ordered Ge$_{0.5}$Si$_{0.5}$O$_2$ (Cmmm), in-plane biaxial strain of -1%, (001)-oriented, i.e. {001} in the tetragonal setting by PBE0@PBE => calculated width of the largest electronic gap close to E$_F$ 5.967 eV, calculated E$_{LUMO}$ − E$_{HOMO}$ 5.967 eV
MgZnAl4O8 (F-43m), F substituting for O (next to 3 Al and 1 Mg), 1 in 16 by LDA => calculated width of the largest electronic gap close to E$_F$ 4.002 eV, calculated E$_{LUMO}$ − E$_{HOMO}$ 0.000 eV
Ba$_3$Hf$_2$SnO$_9$ (P$\bar{3}$m1), neutral missing Ba atom (v$_{\mathrm{Ba}}$) (site 2 of 2), 30-atom simulation cell by PBE => calculated width of the largest electronic gap close to E$_F$ 3.812 eV, calculated E$_{LUMO}$ − E$_{HOMO}$ 0.000 eV
ordered GaP$_{0.2}$As$_{0.8}$ (Cm), Sb on the As site (Sb$_{\mathrm{As}}$) (site 3 of 4), substitution level 1/12 by HSE06@PBE => calculated width of the largest electronic gap close to E$_F$ 1.270 eV, calculated E$_{LUMO}$ − E$_{HOMO}$ 1.270 eV; vs measured: undoped GaP0.2As0.8 (alloy, F-43m): band gap = 1.65 eV (300 K, direct, electroreflectance)